Task: estimate the r²SCAN+rVV10 result for a substrate-free HfO2 film 8 cation layers thick, cut parallel to the (110) plane of the monoclinic P21/c crystal (O → 2 F substitution, 1 per 38 Å² on each side) (remark: not checked against measurements).
Answer: average bond length in cation layer 1 from the surface (averaged over both surfaces) 2.070 angstrom, average bond length in cation layer 2 from the surface (averaged over both surfaces) 2.125 angstrom, average bond length in cation layer 3 from the surface (averaged over both surfaces) 2.119 angstrom and average bond length in cation layer 4 from the surface (averaged over both surfaces) 2.125 angstrom

Task: estimate the harmonic transition-state theory on RPBE//rev-vdW-DF2 result for the reaction Mo((CH3)3CN)2(N(CH3)2)2* → Mo((CH3)3CN)2(N(CH3)2)* + N(CH3)2* on Mo(110) precovered with 1.7 N(CH3)2 per nm² (A = 1.75 nm²) (remark: may be too fast, as any rise to the separated fragments isn't counted; the reactant is unbound in this method, so this means little).
Answer: log10(kf/s⁻¹) at 200 °C 8.4, log10(kf/s⁻¹) at 300 °C 9.2 and log10(kf/s⁻¹) at 400 °C 9.9

Q: What does r²SCAN+rVV10 give for one CO molecule in PSG with a cation fraction P/(P + Si) of 1/9 (model Si32P4O74) (most favorable site in one cell, center to nearest glass atom 3.23 Å before insertion, shortest contact after insertion 3.14 Å for C–O, no thermal motion) (remark: the glass is a bond-switching model)?
A: The total Bader charge of the molecule is 0.00 e, the molecular bond length d is 1.138 angstrom, the greatest distance moved by any atom of the glass is 0.06 angstrom and the energy cost of deforming the glass is 0.00 eV.

Q: What does r²SCAN-D4//ωB97X-D3(BJ) give for an intermediate of the gas-phase reaction MoOF4 + Si(NH2)3 → MoF4 + Si(O)(NH2)3 (doublet, with both the old and the new bonds; second reactant: a molecular model of a K centre, which is a threefold Si with an unpaired electron; surface modeled: silicon nitride) (remark: not checked against measurements)?
A: The ΔH(298 K) relative to separated reactants is -255.5 kJ mol⁻¹.

Task: estimate the LDA result for La,Nb co-doped antipolar orthorhombic Pbca HfO2 with 3.12% La and 3.12% Nb on the cation sites (fully relaxed Hf30LaNbO64 supercell, one special quasi-random structure) (remark: not checked against measurements).
Answer: short lattice constant of the pseudocubic cell 4.967 angstrom, intermediate axis length of the pseudocubic unit cell 5.017 angstrom and maximum pseudocubic lattice parameter 5.187 angstrom

Task: estimate the DD-PBE0 on HSE06 geometries result for a pair made of substitutional N on the O site and substitutional Mg on the Si site (N_O–Mg_Si) in α-quartz SiO2 [P3221] (charge +2, spin 1/2, about C1 symmetry, nucleus: Si with 4 O at 1.59 to 1.70 Å, 2.71 Å from the atom with the most spin) (remark: the isotropic part lacks core polarization).
Answer: isotropic ²⁹Si hyperfine parameter A_iso -14.0 MHz and b(²⁹Si) (A∥ = a + 2b) -1.64 MHz

Task: estimate the harmonic transition-state theory on rev-vdW-DF2 result for *SiIN(CH3)2 → *SiN(CH3)2 + *I on TaSi2(10-12) (Si-terminated) (remark: this method missed its lab check on barriers).
Answer: log10(kf/s⁻¹) at 200 °C 7.9, log10(kf/s⁻¹) at 300 °C 8.9 and log10(kf/s⁻¹) at 400 °C 9.5

Q: What does r²SCAN+rVV10 give for one N2 molecule in Ta2O5 (amorphous) (passing through a ring of 6 Ta and 6 O at one periodic cell's bottleneck, centred 1.48 Å from the nearest atom of the undisturbed structure, closest contact 2.38 Å between N of the gas and O of the glass) (remark: a learned potential made the glass; bonds of the glass change; a lower path may be missing)?
A: The length of the diffusive jump over the energy barrier is 6.4 angstrom, the greatest start-to-end displacement of an atom of the glass matrix in the activated hop is 1.1 angstrom, the single-jump Ea from the less stable side (coarser settings) is 0.58 eV and the activation energy for that single hop out of the deeper well (coarser computational settings) is 2.50 eV.

Task: estimate the HSE06 result for GaN (wurtzite), Hf content 12.5% of cation sites, compensating cation vacancies 4.17% of cation sites (no applied stress, one SQS realization with cell contents Ga40Hf6N48, uniformly poled (one domain)) (remark: not checked against measurements).
Answer: elastic constant C11 308 GPa, elastic constant C12 130 GPa, elastic constant C13 101 GPa, elastic constant C33 291 GPa and elastic constant C44 87 GPa

Q: What does LAK give for 1T-RhTe2 [P-3m1] (r2SCAN structure) (remark: without dispersion, so weakly bound layers or chains may lie too far apart)?
A: The average Fermi velocity is 7.18 ×10⁵ m/s.

Task: estimate the r²SCAN + T-matrix and Boltzmann transport result for substitutional Pt on the Sn site (Pt_Sn) in rutile SnO2 [P42/mnm] (N_defect = 1E+20 cm-3, zero defect charge) (remark: this method missed its lab check).
Answer: in-plane (⊥ c) lattice thermal conductivity at room temperature 36.2 W/m-K and κph(300 K) along c 53.0 W/m-K

Task: estimate the HSE06 result for V_O in a-In-Ga-O (In:Ga = 3:1) (averaged over 3 O sites, each coordinated by 3 In) (remark: a learned potential made the glass; probably too shallow; leaves out levels buried in the valence band; some of its traps are shallow in r2SCAN, and may ionise in a larger cell).
Answer: occupied defect-state KS energy minus CBM energy, charge 0 -1.05 eV

Q: What does LAK on r²SCAN geometries give for a Zn atom (bonded to 4 O; 3.99 Å from the defect) at interstitial H (charge -1; as a hydroxyl; nearest metals Zn at 2.5 Å, Ga at 2.5 Å, In at 2.6 Å, Zn at 2.6 Å and Zn at 2.9 Å) in amorphous In-Ga-Zn oxide (In:Ga:Zn = 1:3:6) (remark: such values missed their lab check; a learned potential made the glass; metals trap two of the electrons, and in HSE06 such forms are almost never as stable as charge +1; includes a lasting rearrangement of the glass)?
A: The ⁶⁷Zn NQCC (C_Q) is -11.3 MHz.

Q: What does B2GP-PLYP-D3(BJ)//ωB97X-D3(BJ) give for the gas-phase dissociative electron attachment e⁻ + ZrF4(NCMe) → ZrF4⁻ + MeCN (NCMe: acetonitrile) (remark: not checked against measurements)?
A: The thermodynamic threshold (T = 0 K) is 0.26 eV.

Q: What does PBEsol give for perovskite SrTiO3 with 2 Sc substituting for Ti and 1 O vacancy per 4 formula units (energetically most favorable arrangement found, stress-free monoclinic cell (Cm)) (remark: not checked against measurements)?
A: The wavenumber of the lowest-lying optic mode at the Brillouin-zone centre (19-atom cell, no LO–TO splitting) is 70 1/cm and the highest Γ-point optical phonon frequency (19-atom cell, without LO-TO splitting) is 813 1/cm.

Task: estimate the PBEsol result for the band of the antisymmetric deformation of BH3 bonded to Si (2 modes per cell) at the reacting site after the step B2H6(g) → BH3* + BH3(g) (at an adatom and the nearest rest atom (bare Si and bare Si)) on clean Si(111)-2×2 with adatoms (simulation cell of 1.5 nm²) (remark: the product may have lower forms).
Answer: intensity-weighted average harmonic wavenumber 1039 1/cm

Q: What does harmonic transition-state theory on r²SCAN+rVV10//rev-vdW-DF2 give for cyclo[C(CH2CH3)CH2CH2CH2CHCH]* → cyclo[C(CH2CH3)CH2CH2CHCHCH]* + H* on Ru(10-15) (remark: the same calculation in rev-vdW-DF2 missed its lab check on barriers)?
A: The log10(kf/s⁻¹) at 200 °C is 10.4, the log10(kf/s⁻¹) at 300 °C is 11.0, the log10(kf/s⁻¹) at 400 °C is 11.4 and the log10 of the reverse rate constant in s⁻¹ at 300 °C, per site at unit coverages is 5.8.

Q: What does r²SCAN-D4//ωB97X-D3(BJ) give for dissociative electron capture by Nb(SiH3)Cl4 in the gas phase giving NbCl4 + SiH3⁻ (remark: not checked against measurements)?
A: The thermodynamic threshold (T = 0 K) is 0.10 eV.

Task: estimate the ωB97M-V//ωB97X-D3(BJ) result for the gas-phase dissociation HfFCl2 → HfCl2 + F (remark: not checked against measurements).
Answer: D_0 6.64 eV

Task: estimate the rev-vdW-DF2 result for adsorbed CH3C(CH)NCHCH on Ni–Si-terminated NiSi(010) (lattice constants ordered b < a < c) (remark: this method missed its lab check).
Answer: formation energy relative to CH4(g), NH3(g) and H2(g) 4.38 eV

Task: estimate the TASK result for L12 ScPd3 [Pm-3m] (remark: not checked against measurements).
Answer: product of bulk resistivity and electron mean free path, ρ₀λ, for constant mean free path 13.3 ×10⁻¹⁶ Ω m²

Q: What does r²SCAN+rVV10//rev-vdW-DF2 give for cyclo[C(CH2)CHCHCHCH]* on Ir(111) (remark: the same calculation in rev-vdW-DF2 missed its lab check on binding energies)?
A: The Gibbs adsorption energy within the harmonic approximation at 200 °C and 10 Pa is -2.82 eV, the Gibbs adsorption energy within the harmonic approximation at 300 °C and 10 Pa is -2.52 eV and the Gibbs adsorption energy within the harmonic approximation at 400 °C and 10 Pa is -2.22 eV.

Q: What does rev-vdW-DF2 give for an adlayer of cod on Al-terminated θ-CuAl2(001) (1.83 nm² cell, cod: 1,5-cyclooctadiene) (remark: not checked against measurements)?
A: The average adsorption energy per adsorbate at a coverage of 0.5 nm⁻² (negative if bound) is -1.26 eV, the average adsorption energy per adsorbate at a coverage of 1.1 nm⁻² (negative if bound) is -1.31 eV, the average adsorption energy per adsorbate at a coverage of 1.6 nm⁻² (negative if bound) is -1.31 eV, the average adsorption energy per adsorbate at a coverage of 2.2 nm⁻² (negative if bound) is -1.31 eV, the average adsorption energy per adsorbate at a coverage of 2.7 nm⁻² (negative if bound) is -1.30 eV and the average adsorption energy per adsorbate at a coverage of 3.3 nm⁻² (negative if bound) is -1.15 eV.

Task: estimate the harmonic transition-state theory on rev-vdW-DF2 result for the reaction SiH2F* → SiH2* + F* on W(110) (remark: this method missed its lab check on barriers).
Answer: log10(kf/s⁻¹) at 200 °C 5.3, log10(kf/s⁻¹) at 300 °C 6.6, log10(kf/s⁻¹) at 400 °C 7.5 and log10 of the reverse rate constant in s⁻¹ at 300 °C, per site at unit coverages 8.0

Q: What does rev-vdW-DF2 give for atomic N on bare beta-Mo2N(001) (θ = 0.69 nm⁻²) (remark: the surface is metastable, as it has a lower form)?
A: The shortest bond length between an N atom of the adsorbate and an Mo atom of the surface is 2.11 angstrom.

Task: estimate the r²SCAN+rVV10 result for the P21/c monoclinic phase of ZrO2 with Ba dopants at 3.12% of cation sites and charge-neutralizing O vacancies at 1.56% of sites (epitaxially strained to the (111) plane of the polar phase at +1% biaxial strain, in its own lowest-energy orientation, single Zr31BaO63 SQS).
Answer: ECN(Ba) 6.4, average first-shell bond length of Ba 2.585 angstrom, ECN(Zr) 6.6, average first-shell bond length of Zr 2.133 angstrom, ECN(O) 3.3 and average first-shell bond length of O 2.130 angstrom

Task: estimate the PBEsol on rescaled r²SCAN geometries result for cleavage through a sheet of Li on Cu sites in the (111) plane of Cu [Fm-3m] (4.52 Li per nm² or 1 per 4 primitive cells of the plane, neutral cell, cut between atomic planes 2.06 Å apart) (remark: the same calculation in r2SCAN missed its lab check).
Answer: change in relaxed work of separation per Li atom (bulk-to-surface segregation energy, negative if embrittling) -0.39 eV and change in relaxed work of separation ΔW_sep/W_sep,0 relative to the pure crystal -8.7 %

Q: What does ωB97M-V/SMD//B3LYP-D4 give for the aqueous cleavage of the Si-N bond of Si(OSiH3)2(NH2)-NHSiH3 (a cluster model of silicon oxynitride) by HF2⁻ (3 further explicit waters, etchant at 1 mol/L, associative path) (remark: this method missed its lab check)?
A: The relative Gibbs energy of the pre-reactive complex (25 °C, separated reactants as zero) is 34.7 kJ mol⁻¹, the ΔG of TS1 for Si-F bond formation at 25 °C with respect to the separate reactants is 40.1 kJ mol⁻¹, the ΔG for forming the first intermediate, an adduct, from the separate reactants at 25 °C is -25.8 kJ mol⁻¹, the ΔG(separated reactants → transition state 2) for forming the Si–F bond at 25 °C is 7.6 kJ mol⁻¹, the Gibbs free energy change from the separated reactants to the second intermediate, an adduct, at 25 °C is -29.9 kJ mol⁻¹ and the relative Gibbs energy of the third transition state (hydrogen transfer, 25 °C, separated reactants = 0) is 3.2 kJ mol⁻¹.

Q: What does r²SCAN give for a Zn atom (neighbours O at 1.85, 1.96 and 2.06 Å; nearest metal Zn at 2.57 Å; 1.89 Å from the defect) with the most spin in its sphere at an O vacancy (charge +1; the missing O was bonded to 1 In, 1 Ga and 2 Zn; nearest metals Zn at 1.9 Å, Zn at 1.9 Å, Ga at 2.0 Å, In at 2.4 Å and In at 3.3 Å) in amorphous indium gallium zinc oxide with an atomic ratio of In:Ga:Zn = 2:3:1 (remark: a learned potential made the glass; the structure isn't a minimum in HSE06; this form is never the stable one in HSE06)?
A: The s-projected atomic spin population (PAW sphere) is 0.059 electrons, the on-site p spin magnetisation within the PAW radius is 0.064 electrons and the local d spin magnetization in the PAW sphere is 0.007 electrons.

Task: estimate the r²SCAN result for an extra W atom in amorphous Ru80P20 (relaxed from the largest voids, mean over sites) (remark: not checked against measurements; a learned potential made the glass).
Answer: heat of solution relative to bulk W 0.62 eV

Q: What does ωB97X-D3(BJ) give for gaseous VOBr2⁺ (singlet, cation of: dibromooxovanadium)?
A: The V–O interatomic distance is 1.515 angstrom, the vanadium–bromine distance (centre to ligand) is 2.206 angstrom, the Br–V–Br interatomic angle is 111 ° and the bond angle ∠(Br–V–O) is 109 °.

Q: What does rev-vdW-DF2 give for an adlayer of atomic Cl on Si-terminated IrSi(011) (axes b < a < c) (1.57 nm² cell) (remark: the surface itself rearranges)?
A: The surface work function at 11.4 adsorbates/nm² is 5.97 eV and the average QTAIM (Bader) charge per adsorbate at 11.4 nm⁻² is -0.53 e.